DFT (PBEsol) gives Ga3Al2InSb3As3 [P1] a formation energy of -0.18 eV atom⁻¹. r²SCAN+D3(BJ) gives a neutral missing O atom (Va_O) in scheelite-type ScVO4 (24-atom cell) a net spin magnetic moment per cell of 2 μ_B and a maximum site-projected spin moment of 0.806 μ_B. PET-MAD-S 1.6 (machine-learned potential) gives LaRuSi2 (010) [No. 11] (4.1 Å film) a surface formation energy of 1.35 J/m². r²SCAN+D4 gives a neutral missing Cd atom (v_Cd) (site 2 of 3) in MgCd6ZnSe8 [No. 111] (32-atom cell, from the pure elements) an E_form of 3.93 eV.